When the (11-24) facet of AlTiZr (No. 194) is calculated with DFT-r2SCAN, the work function is 3.78 eV.
We ran r2SCAN+rVV10 on the (100) facet of Cs2NiSe4Ta (No. 15) and found that its surface energy is 0.23 J/m2.
We ran DFT-PBEsol on the (112) facet of ditungsten boride (No. 140) and found that its surface energy is 3.73 J/m2.
We ran RPBE on the (11-3) surface of ScNi3Ge2 (C2/m) and found that its adsorption energy of OH by RPBE is -0.77 eV, its adsorption energy of Cl by RPBE is -1.53 eV and its adsorption energy of Cl less that of OH by RPBE is -0.765 eV.
We ran r2SCAN+rVV10 on ordered Hg0.25Cd0.75Se (No. 31) and found that its volume is 28.6 Å³/atom.
When Ca16Bi31SbO64 (Cm) is calculated with r2SCAN+rVV10, the net magnetic moment is 0.00 μB/atom.
When the (110) surface of MnFeB (Fmmm) is calculated with DFT-r2SCAN, the surface energy is 2.41 J/m2.
When Al9Mg3NO15 (No. 6) is calculated with DFT-r2SCAN, the net magnetic moment is 0.00 μB/atom.
When BiNiSe (No. 198) is calculated with DFT-r2SCAN (remark: the magnetic order is undecided), the largest atomic moment is 0.14 μB, the magnetisation is 0.03 T, the size of the spin polarisation at Fermi level is 32 % and the lead of parallel spins over the best other order is 0.0 meV per magnetic atom.
When the (110) facet of Ga2MgN4Si (No. 31) is calculated with DFT-PBEsol, the ionization energy is 5.10 eV.
We ran G0W0 from r2SCAN (with r2SCAN's spin-orbit coupling added) on bismuth niobate (No. 60) and found that its computed least direct gap by G0W0 with spin-orbit coupling is 3.70 eV and its computed excess of the least direct gap over the band gap by G0W0 with spin-orbit coupling is 0.10 eV.
We ran BEEF-vdW, on RPBE's structures on the (10-10) facet of Li2Pb3Pd3 (No. 193) and found that its adsorption energy of H by BEEF-vdW is -0.15 eV, its adsorption energy of CO by BEEF-vdW is -0.69 eV and its adsorption energy of H less that of CO by BEEF-vdW is 0.55 eV.